[r2SCAN meta-GGA] a Ge dangling bond (backed by two Si and one Ge) with added OH near the interface of SiO2 on relaxed Si0.75Ge0.25(001), 0.9 Å into the Si0.75Ge0.25 from interface 1 (remark: one site in one model; one charge is only metastable; a lower structure may be missing; the passivant also bonds to other atoms; its rebonding leaves an atom further out short of a bond; the same calculation in HSE06 missed its lab check): (+1/0) charge transition level above the VBM of Si0.75Ge0.25 = -0.61 eV